FeIn2Se4 (#121)
functional: r2SCAN+rVV10
remark: doubtful: it includes the strain energy of another functional's geometry
energy of formation: -0.57 eV/atom

SrNi2Ge2 (#139)
functional: hybrid DFT (HSE06)
density of states within about 0.2 eV of the Fermi level: 0.451 states/eV per atom

TaNb5B8 (#5)
functional: HSE03+SOC
density of states within about 0.4 eV of the Fermi level: 0.260 states/eV per atom

Pd3Ni2 (#15)
functional: DFT (PBEsol)
density of states within about 0.4 eV of the Fermi level: 1.486 states/eV per atom
spin polarisation near the Fermi level: -53.87 %
largest spin moment on one atom: 0.856 μB